{"formula": "RuTi2B2", "sg": "No. 127", "case": "V_Ti⁰, 30-atom cell, from the pure elements", "xc": "MS0", "remark": "doubtful: it includes the strain energy of another functional's geometry", "ΔE_f [eV]": 5.4}
{"formula": "CrCuAl2", "sg": "P4/mmm", "case": "neutral Al-on-Cr antisite, 32-atom cell, from the pure elements", "xc": "MACE-MPA-0 (machine-learned potential)", "ΔE_f [eV]": 0.8}
{"formula": "Cu3MgBa2As4", "sg": "No. 115", "case": "V_As⁰ (site 2 of 3), 30-atom cell, from the pure elements", "xc": "DFT-HSE06", "remark": "doubtful: it includes the strain energy of another functional's geometry", "ΔE_f [eV]": 0.6}
{"formula": "ZnIr3Y2", "sg": "No. 166", "case": "V_Y⁰, 24-atom cell, from the pure elements", "xc": "MACE-MPA-0 (machine-learned potential)", "ΔE_f [eV]": 2.3}
{"formula": "Bi3In4", "sg": "No. 148", "case": "C_i⁰, 28-atom cell, In-rich", "xc": "DFT-r2SCAN", "ΔE_f [eV]": 2.7}
{"formula": "Y3Ir2Pd", "sg": "Cmmm", "case": "neutral Pd-on-Y antisite (8-fold site), 24-atom cell, from the pure elements", "xc": "DFT-HSE06", "remark": "doubtful: it includes the strain energy of another functional's geometry", "ΔE_f [eV]": 1.5}
{"formula": "Al2GaAg3", "sg": "No. 59", "case": "H_i⁰, 24-atom cell, from the pure elements", "xc": "r2SCAN+D3(BJ)-ATM+SOC", "remark": "doubtful: it includes the strain energy of another functional's geometry", "ΔE_f [eV]": 0.8}
{"formula": "Cu3TeS3F", "sg": "No. 160", "case": "V_S⁰, 32-atom cell, from the pure elements", "xc": "vdW-DF3-opt1", "remark": "doubtful: it includes the strain energy of another functional's geometry", "ΔE_f [eV]": 1.4}
{"formula": "YCaNaF6", "sg": "No. 143", "case": "V_F⁰ (next to 2 Ca, 8 F, 1 Na and 1 Y), 27-atom cell, from the pure elements", "xc": "SevenNet-0 (machine-learned potential)", "ΔE_f [eV]": 6.2}
{"formula": "ZnRh3La2", "sg": "No. 166", "case": "Zn_Rh⁰, 24-atom cell, from the pure elements", "xc": "DFT-PBEsol", "ΔE_f [eV]": 0.6}
{"formula": "Pt8LaBaB2", "sg": "No. 191", "case": "V_B⁰, 36-atom cell, from the pure elements", "xc": "BEEF-vdW", "remark": "doubtful: it includes the strain energy of another functional's geometry", "ΔE_f [eV]": 0.7}
{"formula": "VSe2", "case": "neutral V vacancy in a sheet, 36-atom cell, V-rich", "xc": "PET-OMat-S (machine-learned potential)", "ΔE_f [eV]": 4.1}
{"formula": "Al6Ni4CoIr", "sg": "No. 107", "case": "Ni_Al⁰ (next to 6 Al, 2 Co, 2 Ir and 4 Ni), 24-atom cell, from the pure elements", "xc": "DFT-PBEsol", "ΔE_f [eV]": 1.4}
{"formula": "1T-PdSe2", "sg": "No. 164", "case": "Pd_Se⁰, 27-atom cell, Se-rich", "xc": "PET-OMAD-S (machine-learned potential)", "remark": "doubtful: it includes the strain energy of another functional's geometry", "ΔE_f [eV]": 1.7}
{"formula": "Ta3NbP4", "sg": "Pmm2", "case": "neutral P vacancy (site 2 of 4), 32-atom cell, from the pure elements", "xc": "r2SCAN+rVV10", "remark": "doubtful: it includes the strain energy of another functional's geometry", "ΔE_f [eV]": 4.6}
{"formula": "In2Al3Sb5", "sg": "I-4m2", "case": "neutral Al-on-Sb antisite (site 1 of 3), 30-atom cell, from the pure elements", "xc": "DFT-PBEsol", "ΔE_f [eV]": 2.5}
{"formula": "InTi3N2", "sg": "No. 194", "case": "V_N⁰, 48-atom cell, from the pure elements", "xc": "DFT-HSE06", "remark": "doubtful: it includes the strain energy of another functional's geometry", "ΔE_f [eV]": 3.4}
{"formula": "CuPt3Ba2Ge4", "sg": "No. 115", "case": "Ge_Pt⁰ (5-fold site), 30-atom cell, from the pure elements", "xc": "OFR2", "remark": "doubtful: it includes the strain energy of another functional's geometry", "ΔE_f [eV]": 0.8}
{"formula": "ordered Sn0.5Ge0.4375Si0.0625", "sg": "No. 156", "case": "Sn_i⁰, 48-atom cell, from the pure elements", "xc": "optB88-vdW", "remark": "doubtful: it includes the strain energy of another functional's geometry", "ΔE_f [eV]": 1.4}
{"formula": "V3C", "sg": "Pmmn", "case": "neutral C vacancy, 32-atom cell, C-rich", "xc": "DFT-r2SCAN", "ΔE_f [eV]": 2.2}
{"formula": "MoTa2Se4Te2", "sg": "No. 156", "case": "V_Se⁰ (site 1 of 4), 36-atom cell, from the pure elements", "xc": "MACE-MPA-0 (machine-learned potential)", "remark": "doubtful: it includes the strain energy of another functional's geometry", "ΔE_f [eV]": 2.6}
{"formula": "In3CuRh2La3", "sg": "No. 157", "case": "In_La⁰, 27-atom cell, from the pure elements", "xc": "DFT-PBEsol", "ΔE_f [eV]": 1.5}
{"formula": "Al2In5As4Sb3", "sg": "No. 8", "case": "V_Sb⁰ (next to 1 Al and 3 In), 28-atom cell, from the pure elements", "xc": "vdW-DF2", "remark": "doubtful: it includes the strain energy of another functional's geometry", "ΔE_f [eV]": 0.9}
{"formula": "ZrIr7", "sg": "Fm-3m", "case": "neutral H interstitial, 32-atom cell, Ir-rich", "xc": "mBEEF", "remark": "doubtful: it includes the strain energy of another functional's geometry", "ΔE_f [eV]": 0.7}
{"formula": "PtGaGe", "sg": "F-43m", "case": "neutral Ge-on-Pt antisite, 24-atom cell, from the pure elements", "xc": "DFT-HSE06", "remark": "doubtful: it includes the strain energy of another functional's geometry", "ΔE_f [eV]": 2.4}
{"formula": "Pd2GeO6", "case": "neutral O vacancy (next to 1 Ge and 2 Pd) in a sheet, 27-atom cell, from the pure elements", "xc": "DFT-r2SCAN", "ΔE_f [eV]": 2.3}
{"formula": "Zn2AgSc", "sg": "No. 225", "case": "Sc_Ag⁰, 32-atom cell, from the pure elements", "xc": "DFT-PBEsol", "ΔE_f [eV]": 0.3}
{"formula": "WMnAl2O8", "sg": "No. 65", "case": "Mn_Al⁰, 48-atom cell, from the pure elements", "xc": "DFT-r2SCAN", "ΔE_f [eV]": 2.9}
{"formula": "PtLa6Se5", "sg": "No. 12", "case": "O_i⁰, 36-atom cell, from the pure elements", "xc": "GAM", "remark": "doubtful: it includes the strain energy of another functional's geometry", "ΔE_f [eV]": -3.7}
{"formula": "V8GaC4", "sg": "P-1", "case": "neutral C vacancy (site 1 of 2), 26-atom cell, from the pure elements", "xc": "DFT-HSE06", "remark": "doubtful: it includes the strain energy of another functional's geometry", "ΔE_f [eV]": 2.7}
{"formula": "SnTiSSe3", "sg": "No. 156", "case": "V_Sn⁰ (next to 6 Se), 36-atom cell, from the pure elements", "xc": "r2SCAN+rVV10", "remark": "doubtful: it includes the strain energy of another functional's geometry", "ΔE_f [eV]": 4.5}
{"formula": "CsH6AsC2Se2", "sg": "No. 15", "case": "V_Cs⁰, 48-atom cell, from the pure elements", "xc": "DFT (LDA)", "remark": "doubtful: it includes the strain energy of another functional's geometry", "ΔE_f [eV]": 4.1}